Calculated properties

S3Se4Sn4Te in P3m1 by rev-vdW-DF2 -> N(E) within ~0.4 eV of E_F 0.189 states/eV per atom
Mo3Nb in P4/mmm by DFT (LDA) -> N(E) within ~0.4 eV of E_F 0.567 states/eV per atom
β-trimagnesium diarsenide in P-3m1 by DFT-PBEsol -> formation energy per atom -0.61 eV atom⁻¹ [expt.: Mg3As2 (phase not stated): formation enthalpy -371.5 kJ/mol (298 K)]
Ga2InN3 in P3m1 by DFT-PBE -> formation energy per atom -0.23 eV atom⁻¹
MgNaSb in P4/nmm by PBEsol0 -> calculated E_gap 2.26 eV
Ir2RuW in Pmm2 by DFT-PBEsol -> cell volume per atom 14.2 Å^3/atom
FeMnNiPt in P4mm by DFT-PBEsol -> cell volume per atom 12.6 Å^3/atom
bct indium metal by DFT (LDA) -> ρλ product along [001] 7.857 10⁻¹⁶ Ω m²